{"formula": "AgP8I", "sg": "Pc", "xc": "HSE06", "computed bandgap energy [eV]": 1.10}
{"formula": "Rb2InCrBr6", "sg": "P-1", "xc": "r2SCAN", "ΔH_f [eV per atom]": -1.40}
{"formula": "Tl3TaO4", "sg": "Imm2", "xc": "r2SCAN", "optical dielectric constant calculated with r2SCAN": 4.86}
{"formula": "Na2(BF4)(BH4)", "sg": "P3m1", "xc": "r2SCAN", "magnetic moment per atom [μB per atom]": 0.00}
{"formula": "Th2Tl", "sg": "I4/mcm", "xc": "linear response in PBEsol", "λ": 0.49}
{"formula": "tetragonal niobium oxide phosphate", "xc": "r2SCAN", "clamped-ion dielectric permittivity ε(∞)": 3.81, "frequency of the lowest Γ-point optical mode [cm-1]": 72, "highest Γ-point phonon frequency including LO–TO splitting [cm-1]": 1227}
{"formula": "BaAl4Te7", "sg": "Pmn21", "xc": "r2SCAN", "cell volume per atom [Å^3/atom]": 34.6}
{"formula": "tau-MnAl", "sg": "P4/mmm", "experimental value": "MnAl (phase not stated): formation enthalpy -0.225 eV/atom", "xc": "r2SCAN", "ΔH_f [eV per atom]": -0.32}
{"formula": "CaGaBr3", "sg": "R-3", "xc": "vdW-DF3-opt2", "cell volume per atom [Å^3/atom]": 33.0}
{"formula": "CaMn2As2", "sg": "P63/mmc", "xc": "HSE06", "computed bandgap energy [eV]": 0.72}
{"formula": "TaNbSe", "sg": "P4/nmm", "xc": "r2SCAN+D4, from the Fermi surface", "⟨ω_p⟩ [eV]": 3.07}
{"formula": "W4Cr", "sg": "I4/m", "xc": "r2SCAN", "mass per unit volume [g/cm3]": 17.34, "decomposition energy (negative if stable) [meV atom⁻¹]": 104, "cohesive energy per atom [eV per atom]": 6.97, "DOS(E_F) [per eV per atom]": 0.46}
{"formula": "LaCuBi2", "sg": "P4/nmm", "xc": "r2SCAN+rVV10", "mass per unit volume [g/cm3]": 9.77, "decomposition energy (negative if stable) [meV atom⁻¹]": 5, "cohesive energy per atom [eV per atom]": 4.02, "DOS(E_F) [per eV per atom]": 0.31}
{"formula": "Sr2PtZnGe2", "sg": "P-6m2", "xc": "PBEsol", "cell volume per atom [Å^3/atom]": 23.8}
{"formula": "RbNa2CuCl4", "sg": "Cmcm", "xc": "r2SCAN", "cell volume per atom [Å^3/atom]": 24.2}
{"formula": "K2Na6Ni3Ga4", "sg": "P-3m1", "xc": "r2SCAN+rVV10", "flat-surface solar absorptance [%]": 27, "−ε′/ε″ (555 nm)": 1.43, "reflectance at 555 nm [%]": 65, "visible light transmittance of a film 10 nm thick [%]": 68, "reflectance difference between polarizations at 555 nm [points]": 12, "intermediate-to-maximum principal plasma frequency ratio": 1}